DFT results

* ScTi2S4Cl3 (P-3): r2SCAN+D4 with independent particles and HSE06's gap spread of the absorption onset energy E_onset between polarisations 1.31 eV
* triclinic NaSbBr2F2 (P-1), gap: HSE06, wavelength: 589, thickness: 500: r2SCAN with independent particles and HSE06's gap spread of the absorption onset energy E_onset between polarisations 0.27 eV, α(589 nm) 0.00 per μm, IPA optical dielectric constant 3.85, reciprocal dispersive power 16.1
* SbPSe3 (P3), gap: HSE06, wavelength: 589, thickness: 50: r2SCAN with independent particles and HSE06's gap spread of the absorption onset energy E_onset between polarisations 0.00 eV, α(589 nm) 20.79 per μm, photovoltaic efficiency limit for an absorber thickness of 50 nm 22.2 %, IPA optical dielectric constant 12.46
* orthorhombic BaY2Se4 (Pnma): an independent-particle absorption spectrum (r2SCAN+rVV10, shifted to HSE06's gap) spread of the absorption onset energy E_onset between polarisations 0.50 eV
* monoclinic SbIF2 (Cm): r2SCAN with independent particles and HSE06's gap spread of the absorption onset energy E_onset between polarisations 0.25 eV
* K2TlAsS3 (P213), gap: HSE06, wavelength: 589, thickness: 500: r2SCAN+rVV10 with independent particles and HSE06's gap spread of the absorption onset energy E_onset between polarisations 0.00 eV, α(589 nm) 0.00 per μm
* hexagonal CsKSn2P2 (P63/mmc): r2SCAN with independent particles and HSE06's gap spread of the absorption onset energy E_onset between polarisations 0.99 eV
* Ba2HfSbO6 (R3m), gap: G0W0, wavelength: 589, thickness: 500: r2SCAN with independent particles and G0W0's gap spread of the absorption onset energy E_onset between polarisations 0.00 eV, α(589 nm) 0.00 per μm, IPA optical dielectric constant 4.28, reciprocal dispersive power 24.3
* monoclinic KHg2InO4 (C2/m), gap: HSE06, wavelength: 589, thickness: 500: r2SCAN with independent particles and HSE06's gap spread of the absorption onset energy E_onset between polarisations 0.89 eV, α(589 nm) 0.00 per μm, photovoltaic efficiency limit for an absorber thickness of 500 nm 2.5 %, IPA optical dielectric constant 3.99, reciprocal dispersive power 19.4
* Rb2ZnO2 (I4/mmm), gap: HSE06, wavelength: 291, thickness: 500: r2SCAN+rVV10 with independent particles and HSE06's gap spread of the absorption onset energy E_onset between polarisations 0.03 eV, α(291 nm) 0.35 per μm, IPA optical dielectric constant 2.89, reciprocal dispersive power 25.8
* tetragonal K2CdGe2F12 (P-4), gap: G0W0, wavelength: 193, thickness: 500: r2SCAN with independent particles and G0W0's gap spread of the absorption onset energy E_onset between polarisations 0.20 eV, α(193 nm) 0.00 per μm, IPA optical dielectric constant 1.84, reciprocal dispersive power 146.0
* monoclinic TaNbTe2I2 (Cm), gap: HSE06, wavelength: 1064, thickness: 500: r2SCAN+rVV10 with independent particles and HSE06's gap spread of the absorption onset energy E_onset between polarisations 0.00 eV, IPA optical dielectric constant 12.29
* SbTeCl9 (P63): r2SCAN+D4 with independent particles and HSE06's gap spread of the absorption onset energy E_onset between polarisations 0.03 eV
* Ba3In2O6 (I4/mmm): an independent-particle absorption spectrum (r2SCAN, shifted to G0W0's gap) spread of the absorption onset energy E_onset between polarisations 0.01 eV, photovoltaic efficiency limit for an absorber thickness of 500 nm 3.0 %, α(315 nm) 7.46 per μm, birefringence at a wavelength of 315 nm 0.058, refractive index at 315 nm 2.06, calculated optical absorption edge minus bandgap 0.62 eV
* Cs7S4I8 (C222), gap: own, wavelength: 589, thickness: 500: r2SCAN+rVV10 with independent particles and r2SCAN+rVV10's gap spread of the absorption onset energy E_onset between polarisations 0.32 eV, α(589 nm) 0.01 per μm, photovoltaic efficiency limit for an absorber thickness of 500 nm 8.7 %, IPA optical dielectric constant 3.91
* rhombohedral CaLa2GeCl4 (R-3m): an independent-particle absorption spectrum (r2SCAN+rVV10, shifted to G0W0's gap) spread of the absorption onset energy E_onset between polarisations 0.50 eV, photovoltaic efficiency limit for an absorber thickness of 500 nm 20.2 %, α(1064 nm) 15.51 per μm, birefringence at a wavelength of 1064 nm 0.095, refractive index at 1064 nm 2.53, calculated optical absorption edge minus bandgap 0.17 eV
* InSn2F5 (P-1), gap: G0W0, wavelength: 589, thickness: 500: r2SCAN with independent particles and G0W0's gap spread of the absorption onset energy E_onset between polarisations 0.23 eV, α(589 nm) 0.00 per μm, photovoltaic efficiency limit for an absorber thickness of 500 nm 0.0 %, IPA optical dielectric constant 3.15, reciprocal dispersive power 25.2
* Cs3Na2LiSb2 (P63/mmc), gap: HSE06, wavelength: 589, thickness: 50: r2SCAN with independent particles and HSE06's gap spread of the absorption onset energy E_onset between polarisations 0.22 eV, α(589 nm) 11.39 per μm, photovoltaic efficiency limit for an absorber thickness of 50 nm 12.6 %, IPA optical dielectric constant 6.34
* tetragonal NbReO6 (I4mm), gap: HSE06, wavelength: 589, thickness: 500: r2SCAN with independent particles and HSE06's gap spread of the absorption onset energy E_onset between polarisations 1.25 eV, α(589 nm) 0.04 per μm, photovoltaic efficiency limit for an absorber thickness of 500 nm 6.6 %, IPA optical dielectric constant 6.22
* hexagonal Ba3SrTa2O9 (P63/m), gap: HSE06, wavelength: 589, thickness: 500: r2SCAN+rVV10 with independent particles and HSE06's gap spread of the absorption onset energy E_onset between polarisations 0.20 eV, α(589 nm) 0.00 per μm, IPA optical dielectric constant 3.72, reciprocal dispersive power 41.4
* orthorhombic NaHfF5 (Cmcm), gap: HSE06, wavelength: 589, thickness: 500: r2SCAN with independent particles and HSE06's gap spread of the absorption onset energy E_onset between polarisations 0.13 eV, α(589 nm) 0.00 per μm, IPA optical dielectric constant 2.09, reciprocal dispersive power 92.0
* monoclinic Li2Tl2SiO4 (C2), gap: G0W0, wavelength: 589, thickness: 500: r2SCAN with independent particles and G0W0's gap spread of the absorption onset energy E_onset between polarisations 0.00 eV, α(589 nm) 0.00 per μm, IPA optical dielectric constant 3.70, reciprocal dispersive power 25.6
* double perovskite Ba2MgMoO6, gap: G0W0, wavelength: 589, thickness: 500: r2SCAN with independent particles and G0W0's gap spread of the absorption onset energy E_onset between polarisations 0.00 eV, α(589 nm) 0.00 per μm, photovoltaic efficiency limit for an absorber thickness of 500 nm 0.0 %, IPA optical dielectric constant 4.66, reciprocal dispersive power 20.6
* NaLiBe2F6 (C2/c), gap: G0W0, wavelength: 157, thickness: 500: r2SCAN with independent particles and G0W0's gap spread of the absorption onset energy E_onset between polarisations 0.36 eV, α(157 nm) 0.00 per μm, IPA optical dielectric constant 1.73, reciprocal dispersive power 209.6